Computed values

Ru(C2H5)Cp(CO)2 adsorbed on Ru(10-15) precovered with 11.8 H per nm², supercell area of 1.69 nm²; rev-vdW-DF2; shortest adsorbate-surface Ru-Ru bond length: 2.72 angstrom; smallest bond length between C of the adsorbate and Ru of the surface: 1.92 angstrom; smallest bond length between O of the adsorbate and Ru of the surface: 2.13 angstrom; maximum Ru-C bond length within the adsorbate: 2.37 angstrom; max. C-C bond length (adsorbate): 1.51 angstrom; maximum C-O bond length within the adsorbate: 1.23 angstrom